First-principles data

compound  system  method  remark  result
a-Ta2O5 (4.7 OH/nm²)  reaction C5H13O3Si* + H* → C5H14O3Si at a full inhibitor layer of trimethoxy(propyl)silane (bound by Si(nPr)(OMe)3 + H* → SiC5H13O2* + CH4O; 1.6 per nm²), lateral cell area: 1.27 nm²  r2SCAN+rVV10  this method missed its lab check on layers' densities and losses; one patch of a glass that a learned potential made; other bonds change too; the slab has a lower form  reaction energy (to the adsorbed products) 0.53 eV; reaction energy (to the separated products) 2.38 eV; desorption energy of the gaseous product 1.84 eV
the reaction AlH(N(CH3)3)* → AlH* + N(CH3)3* on Al/Co-terminated CoAl(110)  -  r2SCAN+rVV10//rev-vdW-DF2  this method puts whole depositions too far uphill; the slab's lower magnetic state isn't used  reaction energy (each species adsorbed separately) 0.81 eV
a-HfO2 (6.7 OH/nm²)  reaction O-H* + Hf(NMe2)4 → O-Hf(NMe2)3* + HNMe2 (Hf(NMe2)4 = tetrakis(dimethylamido)hafnium) at a full inhibitor layer of CF3COOH (bound by CF3COOH + OH* → C2O2F3* + H2O; 4.2 per nm²), less one molecule per cell,, lateral cell area: 1.19 nm²  optB88-vdW//r2SCAN+rVV10  not checked against measurements; one patch of a glass that a learned potential made  reaction energy (from the separated reactants to the adsorbed products) -1.38 eV; reaction energy (from the separated reactants to the separated products) -0.92 eV
Ti(NH2)* → Ti(NH)* + H* on N/Ti-terminated TiN(100)  -  optB88-vdW//rev-vdW-DF2  this method puts whole depositions too far uphill  reaction energy (each species adsorbed separately) 0.45 eV
scission of surface-bound CCCH2CH(O)CC into surface-bound CCCH2CHO and C2 on W(110)  -  RPBE//rev-vdW-DF2  not checked against measurements  reaction energy (each species adsorbed separately) -0.30 eV
C2H2* → CHC* + H* on Mo(321)  -  optB88-vdW//rev-vdW-DF2  not checked against measurements  reaction energy (each species adsorbed separately) -0.28 eV
otherwise H-covered Ge(001)-2×1  reaction SiH2* → Si* + H2(g) (elimination from an adsorbed fragment; the group's H leaves with one of its own H atoms) bridging neighbouring atoms of two dimers in one row (Ge and Ge), 2.56 nm² cell  ωB97M-V//r2SCAN+rVV10 with a CCSD(T) cluster correction  not checked against measurements  reaction energy (to the separated products) 1.31 eV; reaction energy (to the adsorbed products, before desorption) 1.29 eV; desorption energy of the gaseous product 0.02 eV
CH3CH2CH* → CH3CH2C* + H* on the Al-terminated Al3Ti(110) surface  -  optB88-vdW//rev-vdW-DF2  not checked against measurements  reaction energy (each species adsorbed separately) 0.17 eV
β-Si3N4(0001) with surface densities of 6.0 NH2/nm² and 6.0 NH/nm²  etch step (*N)SiF3 + H2O(g) + H2O(g) → *NH + H2O(g) + SiF3(OH)(g) (H2O breaking the last Si-N back bond, with a second H2O as the proton's relay; once the site has reacted with 2 HF; the site also has a dative bond), lateral cell area of 1.50 nm²  rev-vdW-DF2//r2SCAN+rVV10  not checked against measurements; other bonds change too; the reference surface relaxed to a lower form  reaction energy (from the separated reactants to the separated products) -0.26 eV
Al(CH3CH(CH2)CH3)2Cl(ad) → Al(CH3CH(CH2)CH3)Cl(ad) + CH3CH(CH2)CH3(ad) on IrAl(110) (Al/Ir-terminated)  -  rev-vdW-DF2  this method puts whole depositions too far uphill; an adsorbate has partly split  reaction energy (each species adsorbed separately) -0.32 eV
Si(100)-(2×1) with H-Si-Si-H surface dimers (one H per dimer atom)  reaction MoCp2H2 → MoH(C5H5)2* + H* (opening one of the surface's Si-Si bonds; MoCp2H2 = bis(cyclopentadienyl)dihydridomolybdenum), lateral cell area: 1.18 nm²  HSE06-D3(BJ)//r2SCAN+rVV10  not checked against measurements  reaction energy (from the separated reactants to the adsorbed products) -0.71 eV
otherwise H-covered Si(001)-2×1, with one Sb atom just under the site  reaction Cl* + H* → HCl(g) (recombinative desorption) at neighbouring atoms of two dimers in one row (Si-Cl and Si-H), 2.36 nm² cell  HSE06-D3(BJ)//r2SCAN+rVV10  not checked against measurements  reaction energy (to the adsorbed products, before desorption) 1.82 eV
CF2C(O)CHC(CF2)O* → CF2C(O)CHC(CF)O* + F* on Cu(111)  -  RPBE//rev-vdW-DF2  not checked against measurements  reaction energy (each species adsorbed separately) 0.31 eV
*MoO(HCl)(NH2) → *MoO(NH2) + *HCl on β-Mo2N(001) (Mo/N-terminated)  -  r2SCAN+rVV10//rev-vdW-DF2  this method puts whole depositions too far uphill  reaction energy (each species adsorbed separately) -0.89 eV
the reaction Mo((CH3)3CN)2(N(CH3)2)2* → Mo((CH3)3CN)(N(CH3)2)2* + (CH3)3CN* on Si-terminated tetragonal MoSi2(112)  -  optB88-vdW//rev-vdW-DF2  this method puts whole depositions too far uphill  reaction energy (each species adsorbed separately) -1.66 eV
a-SiO2 (4.1 OH/nm²)  reaction Ru(cymene)(chd) → Ru(cymene)* + chd (with further changes of bonds; Ru(cymene)(chd) = (1,3-cyclohexadiene)(p-cymene)ruthenium), lateral cell area: 1.45 nm²  rev-vdW-DF2//r2SCAN+rVV10  not checked against measurements; one patch of a glass that a learned potential made; other bonds change too; the slab has a lower form  reaction energy (from the separated reactants to the separated products) 1.05 eV